Computed values

low-cristobalite SiO₂(101) carrying 4.9 single (Q³) SiOH groups per 100 Å², reaction O-SiI3* + NH3 → O-SiI2(NH2)* + HI (co-reactant's ligand exchange; following O-H* + SiI4 → O-SiI3* + HI; the grafted Si is bonded to one O of the surface), simulation cell of area 1.63 nm² by HSE06-D3(BJ)//r2SCAN+rVV10 with a ωB97M-V cluster correction (remark: r2SCAN+rVV10 missed its lab check on barriers) => reaction barrier with respect to the adsorbed initial state 0.60 eV, transition state energy ETS referenced to the non-interacting reactants -0.09 eV, reverse barrier from an intermediate 0.64 eV, effective activation barrier E_eff (maximum height of any state above any preceding state, desorption included) 0.68 eV
otherwise H-passivated Ge(110) surface, reaction GeH3Cl(g) → GeH3* + Cl* (dissociative adsorption) at two bonded surface atoms (bare Ge and bare Ge), surface supercell of 1.36 nm² by r2SCAN+rVV10 (remark: this method missed its lab check on barriers) => energy barrier measured from the adsorbed state 0.36 eV, relative energy of the transition state (zero = separated reactants) -0.10 eV, Ea,rev 1.91 eV, energetic span of the reaction path (largest rise from any state to a later one) 0.36 eV